Pd3Al (I4/mcm, #140) was studied in EAM (force field) (remark: doubtful; without LO-TO splitting), where its highest Γ-point phonon frequency equals 277 cm^-1.
Within r2SCAN+D3(BJ)-ATM, the B(C) defect (next to 5 Al) in Al4Zr2C5 (R-3m, #166) (1 in every 15 substituted) is found to have a near-Fermi-level density of states (DOS, window half-width ≈ 0.4 eV) of 0.203 states/eV per atom.